crystal	system	theory	remark	result
*CH3CH2CHCH2 → *CH3CHCHCH2 + *H over Ir(100)	-	harmonic transition-state theory on optB88-vdW//rev-vdW-DF2	the same calculation in rev-vdW-DF2 missed its lab check on barriers	log₁₀ of the forward rate constant kf (s⁻¹) at 200 °C 9.3; log₁₀ of the forward rate constant kf (s⁻¹) at 300 °C 9.8; log₁₀ of the forward rate constant kf (s⁻¹) at 400 °C 10.2; log10 of the reverse reaction rate per site in s⁻¹ at unit coverages and 300 °C 4.3; log10 of the reaction probability per gas-surface collision at 300 °C 0.0
reaction Mo(PhEt)2* + O* → Mo(cyclo[C(CHCH3)CHCHCHCHCH])(PhEt)* + OH* on Mo(321) precovered with 7.8 O per nm²	1.67 nm² cell, PhEt: ethylbenzene	harmonic transition-state theory on optB88-vdW//rev-vdW-DF2	the same calculation in rev-vdW-DF2 missed its lab check on clean surfaces' barriers; a pose with a barely broken bond is lower; an adsorbate's ring lies on the surface, and has nearly left its metal; an adsorbed state may be short-lived; the layer rearranges into a higher form than its reference, and a lower one may exist; the barrier may be far too high, as the path may not begin at the reactant's lowest pose; only an estimate, as no saddle converged; may be too fast, as any rise to the separated fragments isn't counted	log10 of the forward rate coefficient in s⁻¹ per surface site at 200 °C, for unit coverages of the reactants -5.7; log10 of the forward rate coefficient in s⁻¹ per surface site at 300 °C, for unit coverages of the reactants -2.5; log10 of the forward rate coefficient in s⁻¹ per surface site at 400 °C, for unit coverages of the reactants -0.2
elementary step Rh(acac)2* + O* → Rh(CH3C(O)CHC(CH2)O)(acac)* + OH* over Rh(100)	acac: acetylacetonate	harmonic transition-state theory on rev-vdW-DF2	this method missed its lab check on barriers	log10 of the forward rate coefficient in s⁻¹ per surface site at 200 °C, for unit coverages of the reactants 4.9; log10 of the forward rate coefficient in s⁻¹ per surface site at 300 °C, for unit coverages of the reactants 6.1; log10 of the forward rate coefficient in s⁻¹ per surface site at 400 °C, for unit coverages of the reactants 7.0; log10 of the reverse reaction rate per site in s⁻¹ at unit coverages and 300 °C 3.5
the reaction (CH3)3CNH2* → CH3C(CH2)(CH3)NH2* + H* on Ru(0001) precovered with 7.9 NH per nm²	1.02 nm² cell	harmonic transition-state theory on r2SCAN+rVV10//rev-vdW-DF2	the same calculation in rev-vdW-DF2 missed its lab check on clean surfaces' barriers; the layer rearranges into a higher form than its reference, and a lower one may exist; may be too fast, as any rise to the separated fragments isn't counted	log₁₀ of the forward rate constant kf (s⁻¹) at 200 °C 5.5; log₁₀ of the forward rate constant kf (s⁻¹) at 300 °C 6.7; log₁₀ of the forward rate constant kf (s⁻¹) at 400 °C 7.6